Computed values

Compound	Symmetry	Case	experiment	Theory	Result
trigonal Pd6Y2P3	P31m, no. 157	neutral phosphorus antisite on the palladium site (10-fold site), calculated in a cell of 33 atoms	-	LDA	DOS within ~0.4 eV of E_F 0.422 states/eV per atom
monoclinic Pd3RuSi3Ge	Pm, no. 6	-	-	revTPSS	DOS within ~0.4 eV of E_F 0.292 states/eV per atom
BaSrGe3	Cmcm	(001) surface, 10.5 Å film	-	r²SCAN	average nearest-neighbor distance 2.867 Å; separation of the film's two opposite outermost atomic planes 9.036 Å; shortest interatomic distance d_min 2.445 Å
monoclinic Ga8P3As5	Cm, no. 8	-	-	LDA	computed largest eigenvalue gap in the neighborhood of the Fermi level 0.731 eV; computed gap between the highest occupied and lowest unoccupied levels 0.731 eV
tetragonal Al6Cu2Ni3Co	P4mm, no. 99	substitutional mercury on the aluminum site (site 2 of 6), Hg doping level: 16.7%	-	PBEsol+DMFT	largest long-lived d-shell local moment in the paramagnetic state 0.265 μ_B; highest instantaneous on-site magnetic moment of the d electrons 1.347 μ_B
Sc6RuGe2	P-62m	(10-10) surface, 18.7 Å film	-	HSE06	workfunction 2.88 eV
ZrRhZnIn	F-43m	(110) surface, 4.6 Å film	-	GGA-PBEsol	workfunction 4.35 eV
LaLuSc2O6	Imm2	Y substituting for Sc, 1 in 6	-	r²SCAN	lattice constant a 5.728 Å; b 8.170 Å; c-axis length 5.610 Å; average distance from the dopant site to its 6 nearest neighbors 2.213 Å; change in average atomic volume 2.728 %
orthorhombic Cu2SiSSe2	Cmc21, no. 36	(100) facet, 17.0 Å thick film	-	LDA	valence band maximum below the vacuum level 5.08 eV
cubic UB12 (uranium dodecaboride)	Fm-3m, no. 225	-	formation enthalpy = -433.2 kJ/mol (298 K)	PET-OMat-S (machine-learned potential)	formation energy -0.26 eV/atom
orthorhombic V3PN	Cmcm, no. 63	-	-	PET-MAD-S 1.6 (machine-learned potential)	formation energy -1.07 eV/atom
trigonal Ga2Cu2ScY	P-3m1, no. 164	substitutional tantalum on the scandium site, on 1 of 6 sublattice sites	-	PET-OMat-S (machine-learned potential)	ΔE_sub 1.26 eV